First-principles data

AuSbS3 (space group P21/c)
functional: r²SCAN+rVV10
hole effective mass at 5° from the normal to the bc plane: 1.7 m_e
hole eff. mass (b direction): 1.9 m_e
hole effective mass at 5 degrees from the crystallographic c direction: 2.3 m_e